Q: What does PBE+D3(BJ) give for Al2PAs [Pmn21] (+1.6% biaxial strain in the (001) plane)?
A: The calculated band gap is 1.56 eV.

Task: estimate the DFT-r2SCAN result for cubic sodium selenoantimonate.
Answer: calculated direct band gap 1.418 eV

Task: estimate the LAK result for ThPt₂Si₂ [I4/mmm, no. 139].
Answer: electronic DOS in a window of about ±0.2 eV centered on the Fermi energy 0.446 states/eV per atom

Task: estimate the optB88-vdW result for ZrNbCN [P4/mmm, no. 123] (ordered P4/mmm structure with 33% unlike-atom pairs) (remark: doubtful: it includes the strain energy of another functional's geometry).
Answer: total energy with respect to the P4mm configuration with 17% unlike-atom pairs -10.73 meV per atom

Q: What does WC give for AgIn₂ [I4/mmm, no. 139]?
A: The electronic DOS in a window of about ±0.2 eV centered on the Fermi energy is 0.368 states/eV per atom and the average electron speed at the Fermi level is 12.19 10⁵ m/s.

Task: estimate the DFT-PBEsol result for CoNiAl₂ [P2/m, no. 10] (under biaxial strain of -0.75% in the (010) plane).
Answer: mean atomic volume 12.0 Å^3/atom

Q: What does r2SCAN+rVV10 give for gamma-germanium telluride [Pnma, no. 62] (remark: doubtful: it includes the strain energy of another functional's geometry)?
A: The relative energy (rocksalt phase = 0) is -2.06 meV per atom.

Q: What does DFT-PBE give for tetragonal TlS [I4/mcm] (on the lattice of TlSe)?
A: The calculated direct band gap is 0.954 eV.
Experiment gives TlS (TlS II, α-NaFeO2 type, R-3m) an optical gap of 1.0 eV (298 K, metastable high-pressure phase, measured at ambient pressure; approximate, ±0.1 eV, optical absorption).

Q: What does DFT-PBE give for CdSc₂O₄ [Fd3̄m, no. 227]?
A: The mean atomic volume is 13.4 Å^3/atom.

Task: estimate the vdW-DF-C09 result for AlB₅P₆ [Amm2, no. 38].
Answer: electronic DOS in a window of about ±0.4 eV centered on the Fermi energy 0.064 states/eV per atom

Task: estimate the DFT-r2SCAN result for Sc₃Co₂Ge₃ [Cmcm, no. 63] (under biaxial strain of +2% in the (001) plane).
Answer: first-shell Ge bond distance (max.) 2.437 Å and out-of-plane strain normal to (001) -1.524 %

Task: estimate the PBE+D3(BJ) result for ZnAl₂GeO₆ [P3̄m1, no. 164] (constrained to the ZnAl₂SnO₆ lattice).
Answer: calculated band gap 0.00 eV

Task: estimate the PET-OMat-S (machine-learned potential) result for NbWS₂Se₂ [P6̄m2, no. 187] (remark: doubtful: it includes the strain energy of another functional's geometry).
Answer: heat of formation -0.75 eV per atom

Task: estimate the DFT-PBE result for Mn6AgGe4 [R-3m].
Answer: calculated k-mesh bandgap (can be wider than the actual bandgap, values under 0.1 eV given as 0) 0.00 eV

Q: What does DFT-PBE give for La₂PbTiO₆ [R3̄, no. 148] (under biaxial strain of +2.4% in the (0001) plane)?
A: The mean atomic volume is 16.0 Å^3/atom.

Task: estimate the r2SCAN+rVV10 result for monoclinic HfO2 [P21/c].
Answer: electron effective mass m* 1.29 m_0